DFT results

With DD-PBE0 on HSE06 geometries, we obtain for a nearest-neighbor H_i–V_Si pair in quartz (SiO2) in P3_221 (charge -2, spin 1/2, about C1 symmetry, nucleus: Si with 5 O at 1.63 to 1.87 Å, 1.64 Å from the atom with the most spin) (remark: the isotropic part lacks core polarization) an isotropic ²⁹Si hyperfine coupling a of 51.6 MHz and an axial ²⁹Si hyperfine coupling b (A∥ = a + 2b) of -0.99 MHz.
With transition-state theory on optB88-vdW//r2SCAN+rVV10, we obtain for the reaction O-H* + Ru(tmm)(CO)3 → O-Ru(CO)3(tmm·H)* (Ru(tmm)(CO)3 = tricarbonyl(trimethylenemethane)ruthenium) at a full inhibitor layer of bis(dimethylamino)dimethylsilane (bound by SiMe2(NMe2)2 + H* → SiC4H12N* + C2H7N; 1.9 per nm²), less one molecule per cell, on OH-terminated disordered RuO2 layer on Ru(0001) at 3.8 OH/nm², modelling native ruthenium oxide (at a gas pressure of 10 Pa, in a 1.57 nm² simulation cell) (remark: not checked against measurements; from a constrained structure, not a true saddle; its electronic state is in doubt; one patch of a glass that a learned potential made; other bonds change too; the true top may be higher; with estimated vibrations) a log10 of the reverse rate constant in s⁻¹ (250 °C) of 3.9.
Calculations on the gas-phase dissociative electron attachment e⁻ + Mo(MeCp)(CO)2(NO) → Mo(MeCp)(CO)2⁻ + NO with ωB97M-V//ωB97X-D3(BJ) (remark: not checked against measurements) yield a thermochemical threshold energy at 0 K of 1.66 eV.
Calculations on Ni on Cu's site in CuAl in C2/m (the 4i Cu site whose nearest neighbor is Al at 2.49 Å, cell with β = 125°) with r2SCAN (remark: not checked against measurements) yield a formation energy relative to that of Ni's most stable site (extreme Cu-rich limit, where a native defect costs no energy) of 0.05 eV, a formation energy relative to that of Ni's most stable site (extreme Al-rich limit, where a native defect costs no energy) of 0.05 eV and a formation energy relative to that of Ni's most stable site (chemical potentials midway between their two extremes) of 0.05 eV.
With r2SCAN+rVV10, we obtain for monoclinic (P21/c) HfO2 with Si on 3.12% of the cation sites and uncompensated vacancies on 3.12% of the O sites (stress-free, one quasi-random Hf31SiO62 cell) a mean Bader charge of Si of 0.91 e, a mean Bader charge of Hf of 2.70 e and a mean Bader charge of O of -1.37 e.
With HSE06 on r2SCAN+rVV10 geometries, we obtain for wz-GaN with a cation-site Sc concentration of 33.3% ((0001) film, +1% biaxial strain, one Ga32Sc16N48 SQS) (remark: this method missed its lab check) a theoretical band gap (counting any defect levels) of 3.58 eV.
Calculations on aluminum- and phosphorus-doped TiO2 anatase (1 Al and 1 P in place of titanium in 16 formula units) (most stable of the configurations tested, unstressed, P1 space group) with LDA (remark: not checked against measurements; one mode may be slightly unstable) yield a theoretical band gap of 2.09 eV.
With harmonic transition-state theory on RPBE//rev-vdW-DF2, we obtain for the reaction HF* + O* → OH* + F* on Rh(211) a log10 of the backward rate constant in s⁻¹ (300 °C, per site at unit coverages) of 6.8.